{"formula": "molybdenum hemicarbide", "sg": "Pnnm, orthorhombic", "experiment": "Mo2C (hexagonal, P63/mmc): density 8.9 g/cm³", "xc": "r2SCAN", "mass per unit volume [g cm⁻³]": 9.108, "average nearest-neighbor distance [angstrom]": 2.101, "unit cell dimension a [angstrom]": 4.695, "lattice constant b [angstrom]": 5.244, "c-axis length [angstrom]": 3.020, "⟨d_NN⟩ (Mo site, 3-fold coordination) [angstrom]": 2.112}
{"formula": "BaW2Se6", "sg": "C2/m, monoclinic", "xc": "HSE06", "mass per unit volume [g cm⁻³]": 6.316, "average nearest-neighbor distance [angstrom]": 2.538, "unit cell dimension a [angstrom]": 6.199, "lattice constant b [angstrom]": 11.11, "c-axis length [angstrom]": 7.635, "β angle of the conventional unit cell [deg]": 101.8}
{"formula": "Ag2Cu2Sn", "sg": "I4mm, tetragonal", "xc": "r2SCAN", "mass per unit volume [g cm⁻³]": 9.300, "average nearest-neighbor distance [angstrom]": 2.697, "unit cell dimension a [angstrom]": 3.182, "c-axis length [angstrom]": 16.28, "mean first-shell distance ⟨R⟩ for the Ag site [angstrom]": 2.912}
{"formula": "InScO3", "sg": "R3c, rhombohedral", "xc": "r2SCAN", "mass per unit volume [g cm⁻³]": 5.643, "average nearest-neighbor distance [angstrom]": 2.077, "unit cell dimension a [angstrom]": 5.412, "c-axis length [angstrom]": 14.46, "⟨d_NN⟩ (In site, 6-fold coordination) [angstrom]": 2.197}